Simulation summary

DFT-r2SCAN predicts that AuY6P2Se3 [C2/m] has a density of states at the Fermi level with spin-orbit coupling of 0.41 per eV per atom.